Simulation summary

formula & symmetry & case & method & nuclear quadrupole coupling constant (NQCC) of gallium-69 [MHz] & spin density integrated over the atom's Voronoi cell [electrons] \\
\hline
beta-Ga2O3 & C2/m & Re(Ga) defect, charge +2, spin 1, on the Ga site with 6 O at a mean 2.00 Å, about C1 symmetry, nucleus: Ga with 4 O at 1.81 to 1.90 Å, 3.42 Å from the atom with the most spin & DD-PBE0 on HSE06 geometries & 31.0 & 0.005 \\
GaN & - & nearest-neighbor Mn(Ga)–In(Ga) pair, charge 0, spin 2, about Cs symmetry, nucleus: Ga with 4 N at 1.94 to 1.96 Å, 3.13 Å from the atom with the most spin, mean of 2 alike & DD-PBE0 on HSE06 geometries & 5.11 & 0.004 \\